First-principles data

According to r²SCAN, CaMn6Ge6 (space group Immm, No. 71) has a mean Bader atomic volume of calcium of 12.5 Å³, a mean Bader atomic volume of manganese of 12.5 Å³ and a mean Bader atomic volume of germanium of 19.7 Å³.
According to r2SCAN+rVV10, C8H8O4Zn (space group P-1) has an electron effective mass at 7° from [110] of 1.1 m₀, an electron effective mass at 24° from [1−10] of 1.5 m₀ and an electron effective mass me* at 2° from the (001) normal of 5.7 m₀.